According to GGA-PBE, the (11-20) surface of Co3Ge2 (P-6m2) (7.7 Å film) (remark: doubtful: it includes the strain energy of another functional's geometry) has a surface formation energy of 1.39 J m⁻². At the PET-OMat-S (machine-learned potential) level, the (0001) surface plane of δ-Ni₂Al₃ (9.8 Å thick layer) shows a surface formation energy of 1.66 J m⁻². At the r²SCAN level, the (0001) surface plane of Lu (No. 194) (5.5 Å thick layer) (remark: doubtful: it includes the strain energy of another functional's geometry) shows a surface formation energy of 1.20 J m⁻². According to GGA-PBE, the (110) surface plane of anatase (TiO₂) (4.0 Å thick layer) has a surface formation energy of 1.43 J m⁻². In experiments on TiO2 (anatase, I41/amd), the mean surface energy is 0.7 J/m². At the PET-MAD-S 1.6 (machine-learned potential) level, the (112̄0) surface plane of In₃P₂As (No. 156) (4.3 Å thick layer) shows a surface formation energy of 0.55 J m⁻². According to r²SCAN, the (010) surface plane of Ta₃CN₂ (No. 8) (4.4 Å thick layer) has a surface formation energy of 3.28 J m⁻². According to GGA-PBEsol, the (010) surface plane of AlGa₂N₃ (No. 44) (14.2 Å thick layer) has a surface formation energy of 1.95 J m⁻². At the GGA-PBE level, the (100) surface plane of PtPdSi₂ (No. 31) (3.6 Å thick layer) shows a surface formation energy of 1.13 J m⁻².